Relaxed structures from a DFT study of the reaction O-SiH(NMe2)(OH)* + H2O → O-SiH(OH)2* + HNMe2 (co-reactant's ligand exchange; following O-H* + SiH(NMe2)3 → O-SiH(NMe2)2* + HNMe2 and then O-SiH(NMe2)2* + H2O → O-SiH(NMe2)(OH)* + HNMe2; the grafted Si is bonded to one O of the surface) on α-cristobalite SiO2(101) with 4.9 single silanols per nm²

They can include metastable forms, forms that only their symmetry keeps from distorting, and reference structures, such as a clean host or a free molecule. Many lattices were held, and may come from another functional. Learned potentials proposed many of the starting structures, and made any amorphous part.

A slab (2 C, 23 H, 1 N, 65 O and 33 Si atoms), relaxed in r2SCAN+rVV10 with the first 40 atoms held:
124
Lattice="12.8567 0 0 -2.0524 12.6918 0 0 0 25" pbc="T T F"
H 7.08 2.814 6
H 3.353 5.987 6
H -0.375 9.16 6
H 8.755 12.333 6
H 1.73 0.184 6.474
H 10.859 3.357 6.474
H 7.132 6.53 6.474
H 3.405 9.703 6.474
O 5.86 1.102 7.332
O 2.133 4.275 7.332
O 11.262 7.448 7.332
O 7.535 10.621 7.332
Si 6.589 2.542 7.355
Si 2.862 5.715 7.355
Si -0.866 8.888 7.355
Si 8.264 12.061 7.355
Si 2.254 0.295 7.843
O 9.267 0.518 7.774
Si 11.383 3.467 7.843
O 5.539 3.691 7.774
Si 7.656 6.64 7.843
O 1.812 6.864 7.774
Si 3.929 9.813 7.843
O 10.941 10.037 7.774
O 0 2.816 7.898
O 9.129 5.989 7.898
O 5.402 9.162 7.898
O 1.675 12.335 7.898
Si 5.232 0.017 8.345
O 2.383 1.84 8.29
Si 1.505 3.19 8.345
O 11.512 5.013 8.29
Si 10.634 6.363 8.345
O 7.785 8.186 8.29
Si 6.907 9.536 8.345
O 4.058 11.358 8.29
O 7.806 2.577 8.414
O 4.078 5.75 8.414
O 0.351 8.923 8.414
O 9.481 12.096 8.414
Si 9.11 1.723 8.845
O 10.409 2.68 8.863
Si 5.378 4.892 8.856
O 6.68 5.849 8.865
Si 1.649 8.066 8.853
O 2.956 9.016 8.868
Si 10.775 11.237 8.851
O -0.772 12.186 8.867
O 5.277 0.622 9.841
O 1.548 3.827 9.826
O 10.674 7.016 9.817
O 6.904 10.15 9.839
O 8.944 1.15 10.342
O 10.511 10.672 10.34
O 5.191 4.325 10.359
O 1.432 7.496 10.351
O 0.13 2.115 11.217
O 9.165 5.367 11.187
Si 9.985 6.762 11.246
Si 4.613 0.363 11.287
Si 0.889 3.546 11.267
O 5.464 8.536 11.344
Si 6.272 9.943 11.307
O 1.761 11.647 11.256
O 3.595 1.582 11.594
O -0.152 4.734 11.605
O 8.98 7.974 11.587
O 5.293 11.18 11.648
Si 9.437 1.409 11.862
Si 5.664 4.52 11.898
Si 1.9 7.674 11.89
Si 11.05 10.836 11.857
O -0.339 10.184 11.953
O 10.892 0.77 12.132
O 7.146 3.924 12.137
O 3.374 7.052 12.098
O 9.568 2.981 12.21
Si 8.691 4.329 12.343
O 5.758 6.086 12.298
O 2.022 9.228 12.322
O -1.659 12.392 12.273
O 5.751 0.384 12.441
Si 12.45 1.098 12.368
O 2.045 3.561 12.401
O 11.137 6.728 12.381
Si 4.901 7.45 12.41
O 7.454 9.957 12.409
Si 1.167 10.604 12.354
Si -0.403 5.861 12.742
O 8.353 0.695 12.813
Si 3.368 2.692 12.751
O 4.629 3.705 12.84
O 0.862 6.865 12.833
Si 8.758 9.07 12.761
Si 5.092 12.319 12.783
O 10.039 10.054 12.85
O -0.168 1.804 13.821
O 8.926 5.026 13.801
O 1.24 11.302 13.813
O 4.984 8.073 13.922
H 9.834 4.982 14.136
H 0.735 1.741 14.166
O 3.047 1.944 14.164
O -0.76 5.132 14.156
O 8.42 8.32 14.164
O 5.055 11.652 14.241
H 3.414 1.054 14.28
H -0.429 4.234 14.28
H 8.706 7.402 14.255
H 5.875 8.226 14.267
H 1.828 10.843 14.449
H 3.566 9.255 14.912
O 3.173 10.051 15.309
H 6.736 1.331 15.377
Si 4.246 11.267 15.595
H 5.16 1.984 15.839
C 5.924 1.243 16.103
N 3.3 12.594 16.083
H 5.274 10.791 16.544
H 3.433 0.435 16.764
H 1.803 11.423 16.989
C 2.197 12.44 17.021
H 6.321 1.508 17.094
H 2.5 12.661 18.055

A slab (2 C, 23 H, 1 N, 65 O and 33 Si atoms), relaxed in r2SCAN+rVV10 with the first 40 atoms held:
124
Lattice="12.8567 0 0 -2.0524 12.6918 0 0 0 25" pbc="T T F"
H 7.08 2.814 6
H 3.353 5.987 6
H -0.375 9.16 6
H 8.755 12.333 6
H 1.73 0.184 6.474
H 10.859 3.357 6.474
H 7.132 6.53 6.474
H 3.405 9.703 6.474
O 5.86 1.102 7.332
O 2.133 4.275 7.332
O 11.262 7.448 7.332
O 7.535 10.621 7.332
Si 6.589 2.542 7.355
Si 2.862 5.715 7.355
Si -0.866 8.888 7.355
Si 8.264 12.061 7.355
Si 2.254 0.295 7.843
O 9.267 0.518 7.774
Si 11.383 3.467 7.843
O 5.539 3.691 7.774
Si 7.656 6.64 7.843
O 1.812 6.864 7.774
Si 3.929 9.813 7.843
O 10.941 10.037 7.774
O 0 2.816 7.898
O 9.129 5.989 7.898
O 5.402 9.162 7.898
O 1.675 12.335 7.898
Si 5.232 0.017 8.345
O 2.383 1.84 8.29
Si 1.505 3.19 8.345
O 11.512 5.013 8.29
Si 10.634 6.363 8.345
O 7.785 8.186 8.29
Si 6.907 9.536 8.345
O 4.058 11.358 8.29
O 7.806 2.577 8.414
O 4.078 5.75 8.414
O 0.351 8.923 8.414
O 9.481 12.096 8.414
Si 9.11 1.723 8.845
O 10.409 2.68 8.863
Si 5.378 4.892 8.856
O 6.68 5.849 8.865
Si 1.648 8.066 8.853
O 2.956 9.017 8.868
Si 10.775 11.237 8.851
O -0.773 12.187 8.867
O 5.276 0.624 9.84
O 1.545 3.828 9.826
O 10.672 7.017 9.816
O 6.903 10.15 9.839
O 8.945 1.149 10.342
O 10.514 10.67 10.338
O 5.193 4.326 10.361
O 1.431 7.497 10.351
O 0.129 2.12 11.223
O 9.166 5.368 11.191
Si 9.983 6.765 11.246
Si 4.612 0.367 11.286
Si 0.888 3.551 11.269
O 5.465 8.537 11.346
Si 6.272 9.945 11.308
O 1.76 11.652 11.259
O 3.597 1.588 11.594
O -0.153 4.739 11.608
O 8.978 7.977 11.585
O 5.291 11.181 11.65
Si 9.437 1.407 11.863
Si 5.665 4.523 11.9
Si 1.902 7.677 11.89
Si 11.051 10.836 11.856
O -0.337 10.185 11.955
O 10.893 0.77 12.135
O 7.146 3.926 12.142
O 3.375 7.053 12.099
O 9.568 2.979 12.207
Si 8.692 4.328 12.346
O 5.758 6.088 12.3
O 2.025 9.23 12.322
O -1.656 12.392 12.269
O 5.753 0.391 12.437
Si 12.452 1.097 12.371
O 2.044 3.567 12.402
O 11.136 6.736 12.38
Si 4.901 7.452 12.413
O 7.454 9.959 12.409
Si 1.169 10.606 12.356
Si -0.404 5.869 12.743
O 8.356 0.692 12.816
Si 3.368 2.699 12.75
O 4.63 3.709 12.843
O 0.863 6.869 12.835
Si 8.758 9.073 12.761
O 10.039 10.057 12.849
Si 5.09 12.321 12.784
O -0.163 1.793 13.828
O 8.931 5.019 13.806
O 1.243 11.3 13.816
O 4.98 8.075 13.926
H 9.843 4.983 14.134
H 0.744 1.736 14.164
O 3.045 1.95 14.162
O -0.766 5.145 14.158
O 8.423 8.324 14.165
O 5.042 11.658 14.244
H 3.418 1.064 14.282
H -0.416 4.256 14.298
H 8.714 7.408 14.26
H 5.87 8.238 14.269
H 1.829 10.837 14.452
H 3.551 9.265 14.928
O 3.162 10.062 15.323
H 6.804 1.312 15.469
Si 4.24 11.276 15.602
H 5.221 2.002 15.845
N 3.304 12.607 16.1
C 5.952 1.245 16.15
H 5.275 10.795 16.542
H 3.438 0.496 16.736
H 1.739 11.462 16.922
C 2.167 12.464 16.998
H 6.301 1.5 17.162
H 2.446 12.644 18.047

A slab (2 C, 23 H, 1 N, 65 O and 33 Si atoms), relaxed in r2SCAN+rVV10 with the first 40 atoms held:
124
Lattice="12.8567 0 0 -2.0524 12.6918 0 0 0 25" pbc="T T F"
H 7.08 2.814 6
H 3.353 5.987 6
H -0.375 9.16 6
H 8.755 12.333 6
H 1.73 0.184 6.474
H 10.859 3.357 6.474
H 7.132 6.53 6.474
H 3.405 9.703 6.474
O 5.86 1.102 7.332
O 2.133 4.275 7.332
O 11.262 7.448 7.332
O 7.535 10.621 7.332
Si 6.589 2.542 7.355
Si 2.862 5.715 7.355
Si -0.866 8.888 7.355
Si 8.264 12.061 7.355
Si 2.254 0.294 7.843
O 9.266 0.518 7.774
Si 11.383 3.467 7.843
O 5.539 3.691 7.774
Si 7.656 6.64 7.843
O 1.812 6.864 7.774
Si 3.929 9.813 7.843
O 10.942 10.037 7.774
O 0 2.816 7.898
O 9.129 5.989 7.898
O 5.402 9.162 7.898
O 1.675 12.335 7.898
Si 5.232 0.017 8.345
O 2.383 1.84 8.29
Si 1.505 3.19 8.345
O 11.512 5.013 8.29
Si 10.634 6.363 8.345
O 7.785 8.186 8.29
Si 6.907 9.536 8.345
O 4.058 11.358 8.29
O 7.806 2.577 8.414
O 4.078 5.75 8.414
O 0.351 8.923 8.414
O 9.48 12.096 8.414
Si 9.11 1.722 8.845
O 10.409 2.68 8.864
Si 5.379 4.893 8.857
O 6.68 5.85 8.865
Si 1.649 8.066 8.854
O 2.956 9.017 8.869
Si 10.774 11.237 8.851
O -0.773 12.187 8.868
O 5.279 0.624 9.841
O 1.547 3.827 9.827
O 10.672 7.018 9.816
O 6.905 10.152 9.838
O 8.948 1.144 10.34
O 10.512 10.669 10.338
O 5.196 4.327 10.362
O 1.432 7.498 10.352
O 0.127 2.124 11.226
O 9.165 5.374 11.193
Si 9.985 6.769 11.248
Si 4.616 0.368 11.288
Si 0.89 3.552 11.271
O 5.47 8.539 11.349
Si 6.276 9.947 11.308
O 1.764 11.653 11.257
O 3.602 1.589 11.597
O -0.145 4.745 11.611
O 8.982 7.982 11.589
O 5.294 11.183 11.648
Si 9.442 1.407 11.859
Si 5.67 4.524 11.901
Si 1.905 7.68 11.889
O -0.333 10.183 11.948
Si 11.055 10.837 11.853
O 10.895 0.766 12.136
O 7.15 3.926 12.144
O 3.378 7.054 12.097
O 9.573 2.98 12.195
Si 8.697 4.327 12.345
O 5.762 6.089 12.301
O 2.031 9.233 12.319
O -1.649 12.394 12.262
O 5.756 0.388 12.44
Si 12.454 1.096 12.372
O 2.047 3.565 12.405
O 11.139 6.739 12.381
Si 4.903 7.453 12.413
O 7.459 9.969 12.407
Si 1.171 10.607 12.352
Si -0.4 5.875 12.744
O 8.358 0.698 12.813
Si 3.373 2.699 12.754
O 4.634 3.712 12.844
O 0.867 6.876 12.838
Si 8.761 9.081 12.762
Si 5.096 12.323 12.782
O 10.046 10.06 12.852
O -0.161 1.784 13.832
O 8.941 5.008 13.807
O 1.238 11.298 13.814
O 4.979 8.075 13.926
H 9.855 4.973 14.13
H 0.745 1.724 14.169
O 3.053 1.955 14.169
O -0.767 5.154 14.16
O 8.415 8.339 14.166
O 5.059 11.656 14.241
H 3.441 1.076 14.298
H -0.397 4.277 14.317
H 8.733 7.435 14.283
H 5.869 8.235 14.271
H 1.832 10.84 14.446
H 3.557 9.274 14.912
O 3.167 10.07 15.311
H 6.796 1.327 15.41
Si 4.243 11.285 15.594
H 5.23 2.022 15.847
C 5.966 1.256 16.118
N 3.305 12.623 16.071
H 5.263 10.813 16.553
H 3.457 0.52 16.754
H 1.757 11.485 16.931
C 2.19 12.485 16.998
H 6.349 1.498 17.121
H 2.493 12.664 18.041

A slab (2 C, 25 H, 1 N, 66 O and 33 Si atoms), relaxed in r2SCAN+rVV10 with the first 40 atoms held:
127
Lattice="12.8567 0 0 -2.0524 12.6918 0 0 0 25" pbc="T T F"
H 7.08 2.814 6
H 3.353 5.987 6
H -0.375 9.16 6
H 8.755 12.333 6
H 1.73 0.184 6.474
H 10.859 3.357 6.474
H 7.132 6.53 6.474
H 3.405 9.703 6.474
O 5.86 1.102 7.332
O 2.133 4.275 7.332
O 11.262 7.448 7.332
O 7.535 10.621 7.332
Si 6.589 2.542 7.355
Si 2.862 5.715 7.355
Si -0.866 8.888 7.355
Si 8.264 12.061 7.355
Si 2.254 0.295 7.843
O 9.267 0.518 7.774
Si 11.383 3.467 7.843
O 5.539 3.691 7.774
Si 7.656 6.64 7.843
O 1.812 6.864 7.774
Si 3.929 9.813 7.843
O 10.941 10.037 7.774
O 0 2.816 7.898
O 9.129 5.989 7.898
O 5.402 9.162 7.898
O 1.675 12.335 7.898
Si 5.232 0.017 8.345
O 2.383 1.84 8.29
Si 1.505 3.19 8.345
O 11.512 5.013 8.29
Si 10.634 6.363 8.345
O 7.785 8.186 8.29
Si 6.907 9.536 8.345
O 4.058 11.358 8.29
O 7.806 2.577 8.414
O 4.078 5.75 8.414
O 0.351 8.923 8.414
O 9.481 12.096 8.414
Si 9.109 1.72 8.856
O 10.409 2.678 8.868
Si 5.378 4.889 8.85
O 6.679 5.848 8.867
Si 1.653 8.065 8.855
O 2.952 9.025 8.865
Si 10.78 11.238 8.854
O -0.772 12.193 8.867
O 5.202 0.64 9.847
O 1.506 3.877 9.794
O 10.66 7.005 9.825
O 6.938 10.188 9.817
O 5.193 4.27 10.334
O 8.936 1.156 10.363
O 1.481 7.486 10.356
O 10.576 10.672 10.353
O 0.119 2.176 11.23
Si 0.836 3.63 11.23
O 9.191 5.355 11.242
O 5.444 8.553 11.215
Si 4.577 0.444 11.326
Si 9.98 6.772 11.264
Si 6.252 9.954 11.252
O 1.72 11.734 11.369
O -0.222 4.804 11.564
O 8.964 7.985 11.584
O 5.247 11.178 11.563
O 3.596 1.666 11.729
Si 9.422 1.372 11.897
Si 5.678 4.532 11.858
Si 1.942 7.695 11.896
Si 11.064 10.875 11.887
O 7.138 3.91 12.144
O 5.822 6.112 12.129
O -0.333 10.235 12.114
O 10.901 0.785 12.153
O 3.42 7.1 12.17
O 9.52 2.938 12.279
O 2.026 3.743 12.308
Si 4.981 7.471 12.336
O 2.04 9.258 12.286
O -1.655 12.441 12.267
O 5.791 0.454 12.417
Si 12.455 1.147 12.382
Si 8.681 4.313 12.381
O 11.133 6.799 12.403
O 7.409 9.966 12.382
Si 1.199 10.632 12.45
Si -0.407 5.916 12.733
Si 8.731 9.105 12.735
Si 5.064 12.258 12.749
O 8.379 0.571 12.845
Si 3.301 2.877 12.782
O 0.88 6.894 12.826
O 10 10.102 12.837
O 4.621 3.817 12.854
O -0.147 1.855 13.828
O 8.898 5.009 13.842
O 5.277 8.069 13.814
O 1.402 11.225 13.939
H 0.779 1.887 14.126
O -0.744 5.176 14.146
H 6.204 8.179 14.076
O 8.373 8.368 14.145
O 4.815 11.49 14.137
O 2.814 2.347 14.231
H 9.807 4.971 14.176
H -0.39 4.286 14.274
H 8.72 7.477 14.279
H 5.289 0.941 14.375
H 2.057 10.77 14.614
H 3.461 1.801 14.739
H 2.113 12.657 14.675
H 3.478 8.476 14.887
O 4.67 0.709 15.085
H 1.801 8.57 15.472
C 2.84 8.84 15.689
Si 4.573 10.99 15.669
N 2.95 10.305 15.812
H 5.581 9.976 16.005
H 6.176 0.262 16.549
H 3.137 8.339 16.619
O 4.737 12.226 16.71
H 1.109 10.428 16.813
C 2.142 10.759 16.96
H 2.148 11.845 17.036
H 2.509 10.339 17.904

A slab (2 C, 25 H, 1 N, 66 O and 33 Si atoms), relaxed in r2SCAN+rVV10 with the first 40 atoms held:
127
Lattice="12.8567 0 0 -2.0524 12.6918 0 0 0 25" pbc="T T F"
H 7.08 2.814 6
H 3.353 5.987 6
H -0.375 9.16 6
H 8.755 12.333 6
H 1.73 0.184 6.474
H 10.859 3.357 6.474
H 7.132 6.53 6.474
H 3.405 9.703 6.474
O 5.86 1.102 7.332
O 2.133 4.275 7.332
O 11.262 7.448 7.332
O 7.535 10.621 7.332
Si 6.589 2.542 7.355
Si 2.862 5.715 7.355
Si -0.866 8.888 7.355
Si 8.264 12.061 7.355
Si 2.254 0.295 7.843
O 9.267 0.518 7.774
Si 11.383 3.467 7.843
O 5.539 3.691 7.774
Si 7.656 6.64 7.843
O 1.812 6.864 7.774
Si 3.929 9.813 7.843
O 10.941 10.037 7.774
O 0 2.816 7.898
O 9.129 5.989 7.898
O 5.402 9.162 7.898
O 1.675 12.335 7.898
Si 5.232 0.017 8.345
O 2.383 1.84 8.29
Si 1.505 3.19 8.345
O 11.512 5.013 8.29
Si 10.634 6.363 8.345
O 7.785 8.186 8.29
Si 6.907 9.536 8.345
O 4.058 11.358 8.29
O 7.806 2.577 8.414
O 4.078 5.75 8.414
O 0.351 8.923 8.414
O 9.481 12.096 8.414
Si 10.774 11.237 8.849
Si 9.11 1.721 8.851
O 10.41 2.679 8.865
Si 5.378 4.89 8.853
O 6.679 5.848 8.866
Si 1.65 8.064 8.857
O 2.953 9.022 8.867
O -0.771 12.185 8.869
O 5.23 0.639 9.838
O 1.552 3.847 9.814
O 10.684 7.012 9.818
O 6.907 10.173 9.831
O 5.197 4.289 10.344
O 10.513 10.667 10.335
O 8.948 1.151 10.353
O 1.463 7.492 10.358
O 0.206 2.096 11.212
O 9.227 5.324 11.193
Si 4.648 0.402 11.318
Si 0.909 3.554 11.257
Si 10.017 6.738 11.255
O 5.503 8.517 11.299
Si 6.297 9.929 11.304
O 1.858 11.657 11.391
O -0.164 4.71 11.603
O 8.995 7.933 11.602
O 3.617 1.579 11.723
O 5.298 11.136 11.699
Si 11.082 10.814 11.842
Si 9.484 1.37 11.869
Si 5.707 4.505 11.868
Si 1.947 7.654 11.897
O -0.304 10.155 11.898
O 10.957 0.757 12.087
O 7.181 3.888 12.096
O 3.428 7.048 12.105
O 9.592 2.937 12.248
O 5.826 6.073 12.216
Si 8.721 4.292 12.342
O 2.039 9.203 12.348
O -1.608 12.366 12.268
O 5.875 0.488 12.382
Si 12.511 1.079 12.357
O 2.076 3.623 12.373
O 11.176 6.729 12.384
Si 4.97 7.433 12.384
O 7.494 9.942 12.389
Si 1.176 10.571 12.392
Si -0.374 5.846 12.743
O 8.463 0.594 12.844
Si 3.377 2.769 12.806
O 0.912 6.824 12.829
Si 8.79 9.052 12.758
O 10.082 10.024 12.84
Si 5.136 12.298 12.811
O 4.678 3.731 12.85
O -0.119 1.785 13.81
O 8.922 5.003 13.799
O 5.128 8.018 13.889
O 1.098 11.157 13.897
H 5.202 0.563 14.138
H 0.789 1.761 14.151
H 9.82 4.951 14.16
O -0.725 5.128 14.164
H 6.02 8.238 14.19
O 8.45 8.323 14.172
H 1.688 11.913 14.18
O 2.985 2.169 14.263
H -0.398 4.228 14.288
H 8.705 7.396 14.259
O 4.877 11.705 14.274
H 3.574 1.522 14.699
O 4.812 0.181 14.94
H 3.692 9.007 15.367
H 2.011 10.694 15.474
Si 4.141 11.965 15.753
N 2.726 10.684 16.209
C 3.215 9.29 16.305
H 5.982 1.35 16.544
H 2.373 8.624 16.51
H 5.066 11.075 16.519
O 6.494 0.562 16.747
H 3.948 9.222 17.108
H 1.637 12.103 17.326
C 2.09 11.122 17.473
H 1.325 10.403 17.775
H 2.856 11.192 18.247

A slab (2 C, 25 H, 1 N, 66 O and 33 Si atoms), relaxed in r2SCAN+rVV10 with the first 40 atoms held:
127
Lattice="12.8567 0 0 -2.0524 12.6918 0 0 0 25" pbc="T T F"
H 7.08 2.814 6
H 3.353 5.987 6
H -0.375 9.16 6
H 8.755 12.333 6
H 1.73 0.184 6.474
H 10.859 3.357 6.474
H 7.132 6.53 6.474
H 3.405 9.703 6.474
O 5.86 1.102 7.332
O 2.133 4.275 7.332
O 11.262 7.448 7.332
O 7.535 10.621 7.332
Si 6.589 2.542 7.355
Si 2.862 5.715 7.355
Si -0.866 8.888 7.355
Si 8.264 12.061 7.355
Si 2.254 0.295 7.843
O 9.267 0.518 7.774
Si 11.383 3.467 7.843
O 5.539 3.691 7.774
Si 7.656 6.64 7.843
O 1.812 6.864 7.774
Si 3.929 9.813 7.843
O 10.941 10.037 7.774
O 0 2.816 7.898
O 9.129 5.989 7.898
O 5.402 9.162 7.898
O 1.675 12.335 7.898
Si 5.232 0.017 8.345
O 2.383 1.84 8.29
Si 1.505 3.19 8.345
O 11.512 5.013 8.29
Si 10.634 6.363 8.345
O 7.785 8.186 8.29
Si 6.907 9.536 8.345
O 4.058 11.358 8.29
O 7.806 2.577 8.414
O 4.078 5.75 8.414
O 0.351 8.923 8.414
O 9.481 12.096 8.414
Si 5.38 4.892 8.847
Si 10.773 11.237 8.847
Si 9.108 1.72 8.851
O 10.409 2.678 8.864
O 6.679 5.852 8.864
Si 1.652 8.065 8.856
O 2.953 9.022 8.865
O -0.774 12.185 8.869
O 5.227 0.65 9.824
O 1.553 3.812 9.836
O 10.686 7.022 9.812
O 6.899 10.174 9.833
O 5.208 4.295 10.336
O 10.492 10.655 10.325
O 8.938 1.151 10.354
O 1.482 7.486 10.356
O 0.139 2.118 11.248
O 9.215 5.342 11.178
Si 10.007 6.753 11.241
Si 4.596 0.429 11.29
Si 0.907 3.545 11.288
O 5.448 8.574 11.318
Si 6.268 9.972 11.304
O 1.787 11.692 11.337
O 3.586 1.644 11.623
O -0.13 4.744 11.613
O 8.976 7.946 11.577
O 5.299 11.202 11.685
Si 11.067 10.81 11.827
Si 9.452 1.385 11.874
Si 5.704 4.536 11.857
Si 1.947 7.687 11.897
O -0.318 10.162 11.872
O 10.91 0.743 12.118
O 7.176 3.92 12.116
O 9.589 2.956 12.227
O 5.828 6.113 12.185
O 3.418 7.072 12.163
O -1.641 12.364 12.246
Si 8.722 4.312 12.334
O 2.059 9.247 12.297
O 5.804 0.518 12.356
Si 12.469 1.067 12.371
O 2.04 3.565 12.447
O 11.159 6.744 12.376
Si 4.963 7.461 12.395
O 7.467 9.955 12.397
Si 1.162 10.595 12.361
Si -0.374 5.884 12.738
Si 8.768 9.06 12.734
Si 3.404 2.755 12.796
O 4.658 3.784 12.827
O 0.892 6.885 12.831
O 10.064 10.024 12.832
Si 5.06 12.37 12.785
O 8.396 0.663 12.859
O -0.156 1.72 13.848
O 8.95 5.02 13.791
O 5.204 8.027 13.91
O 1.065 11.191 13.851
H 9.859 4.971 14.127
H 6.141 8.101 14.15
O 8.418 8.308 14.142
H 0.732 1.611 14.215
O 3.195 2.079 14.249
O -0.74 5.179 14.163
H 8.739 7.4 14.23
O 4.814 11.722 14.234
H -0.323 4.329 14.35
H 1.75 11.038 14.527
H 3.975 1.631 14.647
H 6.669 10.408 15.144
O 5.52 0.924 15.409
H 6.136 1.658 15.478
H 4.521 9.54 15.462
Si 4.163 12.063 15.714
O 2.66 11.39 16.02
C 6.335 10.122 16.141
N 4.863 10.161 16.199
H 2.011 12.088 16.163
H 6.711 9.122 16.377
H 5.091 12.503 16.788
H 6.736 10.831 16.868
H 3.305 9.565 17.48
C 4.387 9.666 17.503
H 4.85 8.706 17.747
H 4.66 10.394 18.271

A slab (2 C, 25 H, 1 N, 66 O and 33 Si atoms), relaxed in r2SCAN+rVV10 with the first 40 atoms held:
127
Lattice="12.8567 0 0 -2.0524 12.6918 0 0 0 25" pbc="T T F"
H 7.08 2.814 6
H 3.353 5.987 6
H -0.375 9.16 6
H 8.755 12.333 6
H 1.73 0.184 6.474
H 10.859 3.357 6.474
H 7.132 6.53 6.474
H 3.405 9.703 6.474
O 5.86 1.102 7.332
O 2.133 4.275 7.332
O 11.262 7.448 7.332
O 7.535 10.621 7.332
Si 6.589 2.542 7.355
Si 2.862 5.715 7.355
Si -0.866 8.888 7.355
Si 8.264 12.061 7.355
Si 2.254 0.295 7.843
O 9.267 0.518 7.774
Si 11.383 3.467 7.843
O 5.539 3.691 7.774
Si 7.656 6.64 7.843
O 1.812 6.864 7.774
Si 3.929 9.813 7.843
O 10.941 10.037 7.774
O 0 2.816 7.898
O 9.129 5.989 7.898
O 5.402 9.162 7.898
O 1.675 12.335 7.898
Si 5.232 0.017 8.345
O 2.383 1.84 8.29
Si 1.505 3.19 8.345
O 11.512 5.013 8.29
Si 10.634 6.363 8.345
O 7.785 8.186 8.29
Si 6.907 9.536 8.345
O 4.058 11.358 8.29
O 7.806 2.577 8.414
O 4.078 5.75 8.414
O 0.351 8.923 8.414
O 9.481 12.096 8.414
Si 9.111 1.723 8.848
Si 1.648 8.064 8.844
O 10.409 2.681 8.863
Si 5.377 4.89 8.855
O 6.679 5.849 8.866
O 2.954 9.017 8.868
Si 10.782 11.237 8.856
O -0.773 12.193 8.865
O 5.203 0.646 9.824
O 1.564 3.877 9.797
O 10.691 7.01 9.819
O 6.862 10.174 9.84
O 8.96 1.153 10.35
O 1.439 7.44 10.318
O 5.202 4.303 10.356
O 10.589 10.665 10.353
O 0.292 2.092 11.198
Si 0.953 3.567 11.248
O 9.232 5.326 11.192
Si 4.661 0.424 11.327
Si 10.031 6.734 11.257
Si 6.308 9.938 11.341
O 5.535 8.51 11.362
O 1.908 11.672 11.463
O -0.155 4.69 11.605
O 9.021 7.935 11.61
O 3.617 1.6 11.705
Si 1.962 7.619 11.833
O 5.293 11.099 11.834
Si 9.534 1.373 11.851
Si 5.727 4.487 11.877
Si -1.69 10.819 11.865
O 11.018 0.782 12.035
O 3.435 6.971 12.023
O -0.216 10.19 11.986
O 7.203 3.873 12.093
O 9.624 2.94 12.239
O 5.953 0.594 12.287
Si 12.567 1.093 12.344
O 2.134 3.687 12.342
Si 8.742 4.286 12.34
O 5.846 6.054 12.26
O 2.121 9.158 12.252
O -1.564 12.375 12.288
O 11.194 6.711 12.385
Si 4.951 7.391 12.369
O 7.547 9.966 12.377
Si 1.295 10.554 12.488
Si -0.353 5.831 12.735
O 8.546 0.568 12.831
Si 3.385 2.769 12.808
O 0.933 6.818 12.805
Si 8.836 9.069 12.754
O 10.141 10.02 12.839
Si 5.141 12.383 12.812
O 4.729 3.692 12.879
O -0.085 1.823 13.789
O 8.931 5.001 13.796
O 4.983 7.96 13.91
O 1.447 10.941 14.017
H 0.823 1.801 14.14
O 2.949 2.185 14.245
H 9.806 4.903 14.197
O -0.657 5.137 14.179
O 8.477 8.353 14.173
H -0.352 4.226 14.289
H 8.761 7.436 14.28
H 5.859 8.172 14.258
O 4.775 11.995 14.344
H 6.153 2.406 14.355
H 3.506 1.476 14.669
H 3.351 8.637 14.727
H 1.993 12.105 14.673
H 2.182 9.91 14.757
H 1.111 7.775 14.937
O 6.535 1.908 15.086
O 4.455 0.233 15.171
N 2.682 9.11 15.349
Si 6.062 0.375 15.354
C 1.639 8.168 15.804
H 4.287 10.263 16.05
H 2.094 7.347 16.361
H 0.941 8.709 16.444
C 3.447 9.707 16.462
H 6.505 0.043 16.715
H 2.796 10.383 17.017
H 3.813 8.919 17.123
